DFT results

r2SCAN meta-GGA run on As4Nb3Te4V (C2, #5), at 2 GPa finished: longest center-to-vertex distance in the V coordination polyhedron = 3.098 Å, (V − V_0)/V_0 = -2.353 %
r2SCAN meta-GGA run on GeV5 (Cmmm, #65), -0.75% (100) biaxial strain finished: longest center-to-vertex distance in the V coordination polyhedron = 3.123 Å, perpendicular strain ε_⊥ along the (100) normal = 0.716 %
r2SCAN meta-GGA run on CoMnV6 (Cmmm, #65), at 10 GPa finished: longest center-to-vertex distance in the V coordination polyhedron = 2.918 Å, (V − V_0)/V_0 = -4.049 %
r2SCAN meta-GGA run on Ru2Si4Ti3V (Amm2, #38), ε_[010] = +3%, uniaxial finished: longest center-to-vertex distance in the V coordination polyhedron = 3.297 Å, average transverse strain = -0.848 %